Simulation summary

With r2SCAN meta-GGA, we obtain for MoTa$_{3}$W$_{2}$ (Cmmm) (+1% biaxial strain in the (100) plane) a longest W bond length in the first coordination shell of 2.826 Å and a strain perpendicular to the (100) plane of -1.298 %.
Calculations on B$_{4}$VW (Pmmm) (-1% uniaxial strain along [100]) with r2SCAN meta-GGA yield a longest W bond length in the first coordination shell of 2.368 Å and a mean transverse normal strain of 0.247 %.
With r2SCAN meta-GGA, we obtain for BCW$_{4}$ (P2/c) (+0.75% biaxial strain in the (100) plane) a longest W bond length in the first coordination shell of 2.174 Å and a strain perpendicular to the (100) plane of -0.632 %.
With r2SCAN meta-GGA, we obtain for WNb2Ge2Si4 (C2/m) (+2% uniaxial strain along [001]) a longest W bond length in the first coordination shell of 2.786 Å and a mean transverse normal strain of -0.413 %.
Calculations on Ni$_{2}$Si$_{3}$W (Pmc2$_{1}$) (+0.75% biaxial strain in the (100) plane) with r2SCAN meta-GGA yield a longest W bond length in the first coordination shell of 2.881 Å and a strain perpendicular to the (100) plane of -0.651 %.
Calculations on Ta$_{3}$W$_{13}$ (Amm2) (-1% uniaxial strain along [010]) with r2SCAN meta-GGA yield a longest W bond length in the first coordination shell of 2.797 Å and a mean transverse normal strain of 0.318 %.
With r2SCAN meta-GGA, we obtain for WTiSi2 (Pmn21) (-3.6% biaxial strain in the (010) plane) a longest W bond length in the first coordination shell of 2.562 Å and a strain perpendicular to the (010) plane of 3.941 %.
Calculations on Co$_{2}$W (C2/m) (at 3 GPa) with r2SCAN meta-GGA yield a longest W bond length in the first coordination shell of 2.772 Å and a volumetric strain of -0.971 %.
With r2SCAN+D3(BJ), we obtain for NbS$_{5}$TeW$_{2}$ (Cm) (-0.5% biaxial strain in the (010) plane) a longest W bond length in the first coordination shell of 2.714 Å and a strain perpendicular to the (010) plane of 0.143 %.
With r2SCAN meta-GGA, we obtain for O$_{8}$Ti$_{3}$W (Immm) (+2.4% biaxial strain in the (001) plane) a longest W bond length in the first coordination shell of 2.006 Å and a strain perpendicular to the (001) plane of -1.234 %.
With r2SCAN+D3(BJ), we obtain for ordered W$_{0.75}$Mo$_{0.25}$SeTe (Pm) (-3% biaxial strain in the (001) plane) a longest W bond length in the first coordination shell of 2.813 Å and a strain perpendicular to the (001) plane of 2.610 %.
Calculations on Zr2TiWSi4 (Pm) (+0.75% biaxial strain in the (001) plane) with r2SCAN meta-GGA yield a longest W bond length in the first coordination shell of 2.826 Å and a strain perpendicular to the (001) plane of -0.713 %.
Calculations on ordered Ta$_{1.5}$Nb$_{0.5}$WAg (Pmm2) (at 6 GPa) with r2SCAN meta-GGA yield a longest W bond length in the first coordination shell of 2.747 Å and a volumetric strain of -2.883 %.
With r2SCAN meta-GGA, we obtain for V2WSi6 (C222) a longest W bond length in the first coordination shell of 2.658 Å.
Calculations on C$_{5}$Mo$_{3}$VW (Amm2) with r2SCAN meta-GGA yield a longest W bond length in the first coordination shell of 2.187 Å.
With r2SCAN+D3(BJ), we obtain for ordered W$_{0.75}$Mo$_{0.25}$S$_{2}$ (Imm2) (at 4 GPa) a longest W bond length in the first coordination shell of 2.393 Å and a volumetric strain of -6.063 %.
Calculations on O$_{8}$V$_{3}$W (Cmmm) with r2SCAN meta-GGA yield a longest W bond length in the first coordination shell of 1.936 Å.
Calculations on Mo$_{11}$W (Immm) with r2SCAN meta-GGA yield a longest W bond length in the first coordination shell of 2.735 Å.
Calculations on MnO$_{8}$Rh$_{2}$W (Cmmm) with r2SCAN meta-GGA yield a longest W bond length in the first coordination shell of 1.934 Å.
Calculations on ordered NbMo$_{0.5}$W$_{0.5}$Se$_{4}$ (Pm) (+1% biaxial strain in the (001) plane) with r2SCAN+D3(BJ) yield a longest W bond length in the first coordination shell of 2.553 Å and a strain perpendicular to the (001) plane of -0.579 %.
Calculations on Ni$_{2}$W (Cmcm) (-2% biaxial strain in the (001) plane) with r2SCAN meta-GGA yield a longest W bond length in the first coordination shell of 2.593 Å and a strain perpendicular to the (001) plane of 1.337 %.
Calculations on W2S3 (P21/m) (+1% biaxial strain in the (001) plane) with r2SCAN meta-GGA yield a longest W bond length in the first coordination shell of 2.831 Å and a strain perpendicular to the (001) plane of -0.650 %.
With r2SCAN meta-GGA, we obtain for CrO$_{12}$W$_{3}$ (Cm) (+3% biaxial strain in the (001) plane) a longest W bond length in the first coordination shell of 2.296 Å and a strain perpendicular to the (001) plane of -2.941 %.
Calculations on WMoRuNi (Pmm2) (-0.8% uniaxial strain along [010]) with r2SCAN meta-GGA yield a longest W bond length in the first coordination shell of 2.763 Å and a mean transverse normal strain of 0.262 %.